We ran r²SCAN on GaHfPd₂ [No. 59] and found that its imaginary dielectric function ε2 (interband only) at 0.5 eV is 33, its imaginary dielectric function ε2 (interband only) at 0.75 eV is 23, its imaginary dielectric function ε2 (interband only) at 1 eV is 27, its imaginary dielectric function ε2 (interband only) at 1.25 eV is 23, its imaginary dielectric function ε2 (interband only) at 1.5 eV is 23 and its imaginary dielectric function ε2 (interband only) at 2 eV is 22.
We ran r2SCAN+rVV10 on NaCd2Cl5 [Cmcm] and found that its 4d-projected electron count per Cd site in the occupied bands is 10, its occupied Cd 4d band center relative to the valence band maximum is -6.80 eV, its 3p-projected electron count per Cl site in the occupied bands is 5.7 and its occupied Cl 3p band center relative to the valence band maximum is -1.61 eV.
We ran r2SCAN+U on NpUO₄ [No. 166] and found that its U magnetic moment is 1.69 Bohr magnetons and its Np magnetic moment is 2.72 Bohr magnetons.
When Mg2Zn5 [Ibam] is calculated with r²SCAN, the imaginary dielectric function ε2 (interband only) at 0.5 eV is 145, the imaginary dielectric function ε2 (interband only) at 0.75 eV is 83, the imaginary dielectric function ε2 (interband only) at 1 eV is 46, the imaginary dielectric function ε2 (interband only) at 1.25 eV is 39, the imaginary dielectric function ε2 (interband only) at 1.5 eV is 34 and the imaginary dielectric function ε2 (interband only) at 2 eV is 34.